Compound; System; Method; Remark; Result
zinc-blende boron phosphide; Mo-on-B substitution, RTA at 300 K, q = +1, S = 2/2, n_def = 1×10²⁰ cm⁻³, without phonon–carrier scattering; PBEsol (partly with r2SCAN force constants) + T-matrix and Boltzmann transport; "the same calculation in r2SCAN missed its lab check on dopants that give free carriers; leaves out scattering by the defect's spin or reorientation; from a small supercell, whose images affect the defect strongly"; "phonon frequency (below which 50% of the heat is carried) 4.8 THz; phonon mean free path (below which 50% of the heat is carried) 120 nm"
gas-phase dissociative electron attachment e⁻ + MoCl4(OtBu) → MoCl3(OtBu)⁻ + Cl; -; r2SCAN-D4//ωB97X-D3(BJ); not checked against measurements; thermochemical threshold energy at 0 K 0.59 eV